DFT results

C40 niobium disilicide (#180), He interstitial; OFR2; net cell magnetic moment change ΔM for one added He atom: 0.00 μB